First-principles data

monoclinic HfZrSi2C4 [Cm] by r2SCAN+rVV10 -> energy of mixing from HfSiC2 and ZrSiC2 in the Cm structure -0.187 meV/atom